DFT results

Formula; Symmetry; System; Method; Remark; Result
Mo2C; Pbcn; interstitial Sb; r2SCAN meta-GGA; -; "Bader charge on Sb -0.27 e; Sb site moment, m(Sb) 0 μB; relaxation volume 23.2 Å^3; shortest Sb-Mo interatomic distance 2.46 Å; shortest Sb-C interatomic distance 2.84 Å"
NiSi2; Fm-3m; Sb migration by the vacancy mechanism, on Si's site, paired with a vacancy of Si; r2SCAN meta-GGA; -; "Q_Bader(Sb), lowest-energy state 0.34 e; local magnetic moment on Sb in the most stable configuration 0 μB; defect relaxation volume in the ground state 3.0 Å^3; shortest Sb-Ni distance in the lowest-energy state 2.41 Å; shortest Sb-Si distance in the lowest-energy state 2.81 Å"
molybdenum; Im-3m, cubic; vacancy-mediated antimony diffusion, Mo-site substitutional–vacancy pair, vacancy also on the Mo site; r2SCAN meta-GGA; -; "q_Bader(Sb) at the transition state -0.49 e; μ(Sb) at the transition state 0 μB; relaxation volume at the saddle point -2.0 Å^3; d_min(Sb-Mo) at the TS 2.76 Å"
OH-terminated α-cristobalite SiO2(101) bearing 4.9 single Si–OH groups per square nanometer; -; "Sb atom (in C8H23OSb2Si2; bonded to O and Sb, and to O of the surface) of the adsorbed product of the step O-Sb(OEt)2* + Sb(SiMe3)3 → O-Sb(OEt)(Sb(SiMe3)2)* + SiMe3(OEt) (earlier: Sb(OEt)3 binds at O-H and loses OEt as EtOH), areal coverage of 0.61 per square nanometer"; r²SCAN on r²SCAN+rVV10 geometries; the product may have lower forms; ground-state partial charge on Sb from Bader analysis 1.34 e